DFT results

formula, symmetry, case, functional, remark, result
LaPdTl, P31m, -, r2SCAN, -, lattice constant a 7.995 Å; lattice constant c 4.001 Å
WCl3Br, "C2/m, monoclinic", "point defect I_Br, on 1 of 6 sublattice sites", PET-OMat-S+D3(BJ) (machine-learned potential), doubtful, substitution energy 0.46 eV
Mo2GaC MAX phase, P63/mmc, "Li substituting for Ga, 1 in 8", r2SCAN, -, density of states within about 0.4 eV of the Fermi level 0.517 states/eV per atom
WRhPt14, "P4/mmm, tetragonal", "neutral point defect W_Pt (site 2 of 5), 32 atoms per supercell, pure elements as reference", PET-OMAD-S (machine-learned potential), -, formation energy -0.34 eV
CaInGe, "P63/mmc, hexagonal", "neutral point defect Ca_In, periodic cell with 36 atoms", LDA, -, density of states within about 0.4 eV of the Fermi level 0.212 states/eV per atom
Ba4PI5, C2/m, -, r2SCAN, -, formation energy -2.03 eV per atom
SrMnNiGe2, I-4m2, "(100) surface, 6.2 Å film", r2SCAN, -, density of states within about 0.2 eV of the Fermi level 0.514 states/eV per atom; spin polarisation near the Fermi level -4.45 %; largest spin moment on one atom 3.894 μB
Y3Ni(110) surface, "Pnma, orthorhombic", 8.3 Å thick film, TASK, -, work function 2.94 eV
Hf2AlSi2, Immm, "(100) surface, 5.7 Å film", PBEsol, -, work function 4.40 eV
Ba2Zn6Sn3, "P31m, trigonal", "neutral point defect Zn_i, periodic cell with 33 atoms", PBEsol, -, density of states within about 0.4 eV of the Fermi level 0.252 states/eV per atom
Y3RuGa3Ge2(10-10) surface, "P-62m, hexagonal", 11.9 Å thick film, PBEsol, -, surface energy 1.34 J/m²
Au4Ag3In2(001) surface, "C2/m, monoclinic", 8.4 Å thick film, rev-vdW-DF2, -, work function 4.66 eV
TaRhAl2(110) surface, "P4/mmm, tetragonal", 12.4 Å thick film, HSE06, -, work function 4.41 eV
Y2BiTe, R-3m, "(11-20) surface, 4.4 Å film", HSE06, doubtful, density of states within about 0.2 eV of the Fermi level 0.623 states/eV per atom
BaTl2Cr2O8, R-3m, "neutral Tl-on-Cr antisite, 26-atom cell", HSE06, doubtful, net spin moment of the cell 1 μB; largest spin moment on one atom 0.251 μB
elpasolite Cs2NaBiCl6, -, "neutral point defect Bi_i, periodic cell with 30 atoms", PBEsol, doubtful, net spin moment of the cell 0.333 μB; largest spin moment on one atom 0.084 μB